crystal; space group; system; theory; surface energy [J/m²]
AlCuAg; R3m; (11-20) facet, 7.2 Å thick film; PET-MAD-S 1.6 (machine-learned potential); 1.12